DFT results

r2SCAN molecular dynamics gives the recoil ejection of CuO from the surface of (111)-oriented copper with 9.1 × 10¹⁴ oxygen atoms/cm² added to its bare surface (kick along the outward normal to the group CuO as a whole with ligands that it shared with its neighbours, which has 6 Cu-Cu, 1 Cu-O and 2 O-Cu bonds to the surface and whose Cu lies 0.75 Å below the highest atom, 0.66 nm² cell at 0 K, one trajectory after a recoil of 11.09 eV) (remark: may be off, as the trajectory didn't conserve energy well) a spin magnetic moment within the atom-centered spheres of the CuO at 106.34 fs into the trajectory of 0.83 μB and a spin magnetic moment within the atom-centered spheres of the CuO at 128.87 fs into the trajectory of 0.85 μB.